Computed values

## Ta(NH2)Br2_ad on N-term. ε-TaN(10-11)
rev-vdW-DF2 results
longest N-H bond length within the adsorbate: 1.03 Å